Simulation summary

Compound & Space group & Functional & Static k value \\
\hline
SiGeO$_{4}$ & No. 30 & PBEsol & 12.9 \\
Mg$_{2}$Hf$_{3}$GeO$_{10}$ & No. 8 & PBEsol & 13.6 \\